Simulation summary

second transition state (TS2) for breaking the Si-N bond of the Si3N4 model cluster Si(OH)3-N(SiH3)2 with H3PO4 in water, 3 further explicit waters, etchant at 1 mol/L, associative path; at this point: Si-N breaks by ωB97M-V/SMD//B3LYP-D4 => Wiberg index of the scissile Si–N bond to the leaving group 0.21, intrinsic atomic orbital (IAO) charge on the Si center 1.88 e, IAO charge on the leaving N -1.13 e
originally adsorbate-free amorphous InGaZnO4 following an uptake of 7.7 HCl per nm², 1.16 nm² supercell by r²SCAN+rVV10 (remark: a rebuilt layer, which a real surface needn't reach; from a provisional projection; one patch of a glass that a learned potential made) => H-O ICOHP (avg.), added H attached to 1 O -9.07 eV, ⟨ICOBI⟩(H–O), added H, CN_O = 1 0.74
α-quartz O2Si (P3221, no. 154), carbon-carbon pair (C_Si–C_Si), charge +1, C1 symmetry, local vibrational mode: the highest of 5, mainly a stretch of O-C by RPBE at r²SCAN's lattice (remark: its lab check passed, but had no case like this) => harmonic frequency ω 1726 cm⁻¹
a-HfO2 with a surface OH coverage of 6.7 per nm², reaction [C2F3O2]* + HfCl4 → Cl* + [C2F3O2]HfCl3* at a full inhibitor layer of CF3COOH (bound by CF3COOH + OH* → C2O2F3* + H2O; 4.2 per nm²), less one molecule per cell,, 10 Pa gas pressure, 1.19 nm² cell by transition-state theory on optB88-vdW//r²SCAN+rVV10 (remark: not checked against measurements; an unconfirmed saddle; one patch of a glass that a learned potential made; with estimated vibrations) => common logarithm of the forward reaction rate coefficient (per second, from the adsorbed state) at 250 °C 5.8
O solute at the 52.2° asymmetric (3 -4 0)/(2 -11 10) boundary, Σ75, in FCC Rh, energetically lowest configuration sampled, 3.69 solute atoms per square nanometre by r²SCAN + Landauer transport (remark: this method missed its lab check on pure metals' clean boundaries; the solute changed the boundary's structure; a lower structure may exist) => solute-induced increase in specific grain boundary resistance 0.079 fΩ m², areal resistance 0.493 fΩ m², mean electron reflectivity seen from the (3 -4 0) grain 53.7 %, mean electron reflectivity seen from the (2 -11 10) grain 53.2 %, Landauer conductance divided by cross-sectional area 1.084 ×10¹⁵ S/m²
surface reaction SiH4(ads) + F(ads) → SiH3(ads) + HF(ads) on the Si-terminated (011) surface of MnP-type RhSi (lattice parameters b < a < c) by RPBE//rev-vdW-DF2 (remark: only an estimate, as no saddle converged) => activation barrier from reactants adsorbed at infinite separation 1.03 eV
Au_4/Ge(100)-p(2×2), clean, asymmetric dimers, not reacted with the substrate by HSE06+D3(BJ)//r²SCAN+rVV10 (remark: the same calculation in r2SCAN+rVV10 missed its lab check; rests on an intact structure that is metastable against reacting with the surface; the flat form isn't level) => energy of the heaped or upright form less the flat-lying form 0.59 eV
monoclinic (P21/c) Hf0.5Zr0.5O2 with Ni on 6.25% of the cation sites and compensating vacancies on 3.12% of the O sites, stress-free, one quasi-random Hf15Zr15Ni2O62 cell by r²SCAN+rVV10 (remark: not checked against measurements) => ΔE vs. Pca2_1 -36.9 meV per formula unit
an extra Co atom in amorphous CaMgSi2O6, charge +2, mean over cells by r²SCAN+rVV10 on r²SCAN geometries (remark: not checked against measurements; a learned potential made the glass) => effective migration barrier over 10 Å, measured from the lowest site 2.23 eV
beta-Ga2O3, zinc atom occupying a gallium lattice site (Zn_Ga), charge +1, spin 1, on the Ga site with 4 O at a mean 1.84 Å, about Cs symmetry, nucleus: Ga with 6 O at 1.92 to 2.06 Å, 2.04 Å from the atom with the most spin, mean of 2 alike by DD-PBE0 on HSE06 geometries (remark: the sign means little, as η is near 1) => ⁶⁹Ga nuclear quadrupole coupling eQV_zz/h 11.7 MHz
Si2Cl6 adsorbed on Si-terminated ZrSi2(021) (axes c < a < b) by rev-vdW-DF2 (remark: this method missed its lab check) => energy of adsorption (negative = exothermic) -0.52 eV, formation energy relative to HCl(g), SiH4(g) and H2(g) -5.27 eV
first transition state in the aqueous oxidation of the Si-Si bond of SiH(OH)2-SiH3 (a cluster model of silicon) by HO2⁻, 3 further explicit waters, etchant at 1 mol/L, multistep oxidation; at this point: Si-O forms by ωB97M-V/SMD//B3LYP-D4 => Wiberg bond order between the central Si and the leaving Si 0.89, intrinsic atomic orbital (IAO) charge on the Si center 1.23 e, IAO charge on the leaving Si 0.28 e, forming-bond Si–O Wiberg index 0.23
the reaction SiH3SiH2SiH2* → SiH3SiH2* + SiH2* on Si-terminated Mo5Si3(110) by harmonic transition-state theory on RPBE//rev-vdW-DF2 => log10(k_rev/s⁻¹) at 300 °C, per site at unit coverages 0.4
CCC adsorbed on the Ru(10-11) surface by r²SCAN+rVV10//rev-vdW-DF2 (remark: the same calculation in rev-vdW-DF2 missed its lab check) => formation energy w.r.t. CH4(g) + H2(g) 4.10 eV
mixed H/F-terminated Si(110), made from the one-H-per-top-Si-atom surface by replacing 4.8 H per nm² with F, removal of one surface atom as SiF4(g), 1.25 nm² supercell by rev-vdW-DF2//r²SCAN+rVV10 (remark: not checked against measurements; an upper bound) => minimum removal energy over the sites sampled, any ligands coming from the surface 4.17 eV
the reaction Nb(CH3)2Cl* → Nb(CH3)Cl* + CH3* on Si-terminated NbSi2(10-12) by harmonic transition-state theory on r²SCAN+rVV10//rev-vdW-DF2 (remark: the same calculation in rev-vdW-DF2 missed its lab check on barriers) => log10(k_rev/s⁻¹) at 300 °C, per site at unit coverages 1.6
polar orthorhombic ZrO2 with Ti substituting for 6.25% of the cations, biaxially strained (+1%) (111) film, single Zr30Ti2O64 SQS, coherent polarization reversal through the tetragonal structure by r²SCAN (remark: not checked against measurements) => ferroelectric switching energy barrier 36.1 meV per formula unit, energy of the switched state relative to the initial state, with the dopant sites unchanged 6.4 meV per formula unit, ½ΔP on switching, c-axis component 45.6 μC/cm2
non-crystalline In-Zn oxide of metal composition In:Zn = 1:3, In atom (neighbours O at 2.09, 2.13, 2.14, 2.16 and 2.17 Å; nearest metal Zn at 3.05 Å; 5.27 Å from the defect) at an O vacancy (charge +1; the missing O was bonded to 2 In and 2 Zn; nearest metals In at 1.8 Å, Zn at 2.3 Å, In at 2.6 Å, Zn at 3.2 Å and Zn at 3.3 Å) by LAK on r²SCAN geometries (remark: not checked against measurements; a learned potential made the glass; it may ionize in a larger cell; the isotropic part lacks core polarization; this form is never the stable one in HSE06) => ¹¹⁵In hyperfine tensor average (Axx + Ayy + Azz)/3 60.7 MHz, ¹¹⁵In A-tensor principal value (smallest by absolute value) 58.6 MHz, ¹¹⁵In HFCC (intermediate-magnitude principal component) 58.9 MHz, ¹¹⁵In A-tensor principal value (largest by absolute value) 64.5 MHz
gas-phase dissociative electron attachment e⁻ + NiF(acac) → NiF⁻ + acac, acac: acetylacetonato by B2GP-PLYP-D3(BJ)//ωB97X-D3(BJ) (remark: not checked against measurements; a ground state's spin is unsure) => 0 K thermochemical threshold energy 3.06 eV
Sb in place of one Rh atom 4.3 Å below the Al/Rh-terminated RhAl(110) surface by RPBE on rescaled rev-vdW-DF2 geometries (remark: the same calculation in rev-vdW-DF2 missed its lab check on pure metals) => energy change on replacing one rhodium atom with antimony drawn from gaseous SbH3 less 3/2 H2, the removed atom going to solid rhodium 3.89 eV
reaction MnH(CO)3(g) + e⁻ → Mn(CO)3⁺(g) + H(g) + 2e⁻ by PBE0-D3(BJ)//ωB97X-D3(BJ) (remark: not checked against measurements; a ground state's spin is unsure) => 0 K thermochemical threshold energy 9.07 eV
TiN (Fm-3m), (332) surface, unreconstructed, vicinal to N-ended (111), lowest-energy edge termination in PBEsol at midway chemical potentials, whose least coordinated atom is N with 3 neighbours, with 0.67 fewer N atoms per period than the crystal and its terraces would have by GGA-PBEsol (remark: not checked against measurements) => E_vac − EF 5.6 eV [observed: TiN (Fm-3m): work function 3.74 eV]
Al(CH3) adsorbed on Mo(321), supercell area of 1.11 nm² by r²SCAN+rVV10//rev-vdW-DF2 (remark: not checked against measurements) => average formation energy per adsorbate with respect to solid Al, CH4 gas and H2 gas, 10.8 adsorbates/nm² -0.71 eV, average formation energy per adsorbate with respect to solid Al, CH4 gas and H2 gas, 11.7 adsorbates/nm² -0.56 eV, average formation energy per adsorbate with respect to solid Al, CH4 gas and H2 gas, 12.6 adsorbates/nm² -0.40 eV
a-Al2O3 with a surface OH coverage of 7.2 per nm², inhibitor layer of hexafluoroacetylacetone (enol) (bound by Hhfac + OH* → C5HO2F6* + H2O), in-plane cell area 1.11 nm², areal density of 0.9 molecules/nm² by r²SCAN+rVV10 (remark: one patch of a glass that a learned potential made; the slab has a lower form) => fraction of the surface shadowed by the molecules' van der Waals spheres 0.38, maximum pinhole diameter 5.7 Å, average elevation of the molecules' outermost atoms above the surface 3.0 Å
amorphous Si3N4 surface with 4.3 NH2 and 4.3 NH groups per nm², Mg atom (bonded to 6 C, and to 2 N of the surface) of intact adsorbed MgCp2, θ = 0.86 nm⁻² by PBEsol ΔSCF on r²SCAN+rVV10 geometries (remark: not checked against measurements; one small patch, and a learned potential made the glass; the surface is metastable, as it has a lower form; partly dissociated, with a bond stretched by over 18%) => core-level Mg 2p3/2 binding-energy shift (relative to Mg bonded to 10 C in gaseous MgCp2) -2.49 eV
HfO2/Si(001) interface, O atom (bonded to 1 Si at 1.61 Å and 1 Hf at 1.98 Å with an angle of 171°; 1.0 Å into the amorphous HfO2 from the interface) in a stack by r²SCAN ΔSCF on HSE06 geometries (remark: atoms' shifts narrowly missed their lab check; one small model of the interface) => O 1s core-electron binding energy shift (ΔCEBE), with the a-HfO2 interior average set to zero 0.02 eV
wurtzite-phase Al0.67Sc0.33N(0001) layer between two aluminum (111) contacts held at the same potential, 8 cation planes thick, ordered alloy with zigzag chains of the rarer cation, fcc Al strained to fit the film, abrupt single-domain model, with 2/3 N added for each outermost cation at its top interface, at the top electrode by PBEsol with a finer k-mesh on r²SCAN+rVV10 geometries (remark: the same calculation in r2SCAN+rVV10 missed its lab check; an electrode reconstructed; includes any change in the interface's bonding) => ΔΦB for electrons (P away from electrode − P toward electrode) -0.01 eV
clean W(110) surface, reaction HfCp2Me2 → C12H15Hf* + H* (by C-H scission; HfCp2Me2 = bis(cyclopentadienyl)dimethylhafnium), surface cell area 1.13 nm² by r²SCAN+rVV10 (remark: this method missed its lab check on barriers; a higher saddle may lie on the way; a lower path may exist) => TS energy relative to separated reactants -1.66 eV
ordered Si0.5Ge0.5 (F-43m, no. 216), knocked-on germanium atom, primary knock-on atom with 4 bonds to Si, given 22.6 eV of kinetic energy along [-0.2 -1 -0.57], 29° from head-on with a bonded neighbor, aimed 1.2 Å wide of the Si atom 2.1 Å ahead, one 144-atom simulation at 0 K by r²SCAN molecular dynamics => PKA displacement magnitude Δr(t = 58.34 fs) 2.88 Å, PKA displacement magnitude Δr(t = 88.66 fs) 3.39 Å, PKA displacement magnitude Δr(t = 133.68 fs) 3.64 Å, PKA displacement magnitude Δr(t = 198.27 fs) 3.54 Å, PKA displacement magnitude Δr(t = 295.5 fs) 1.97 Å, PKA displacement magnitude Δr(t = 444.08 fs) 0.99 Å
amorphous In-Ga-Zn oxide (In:Ga:Zn = 4:2:3), O atom (neighbours Ga at 1.86 Å (which has 4 O), Ga at 1.87 Å (4 O), In at 2.18 Å (6 O)), defect-free, quenched sample 3, 1 eV broadening, energy scale calibrated to ZnO's measured peak by r²SCAN with a full core hole (remark: such values missed their lab check; a learned potential made the glass) => leading-edge position of the O K-edge XAS at σ_abs = 0.25 Mb 532.45 eV, intensity-weighted mean energy of the O K-edge absorption (528–548 eV) 538.66 eV, location of the 1st of 3 maxima in the O K-edge absorption cross-section 534.8 eV, energy of the 2nd of 3 peaks in the O K-edge XANES 538.3 eV, oxygen K-edge NEXAFS peak position (3rd peak out of 3) 544.6 eV
zincblende AlAs (F-43m, no. 216), zirconium atom occupying an aluminum lattice site (Zr_Al), charge state +1 by GGA-PBEsol => Zr self-force constant (same in all directions) 12.6 eV/Å²
an adatom of Se on the S face on free-standing monolayer MoSSe (Janus 2H) by HSE (remark: such sites, shapes and spins missed their lab check) => total spin magnetisation (q = +1) 1 μB, total spin magnetisation (q = 0) 0.0 μB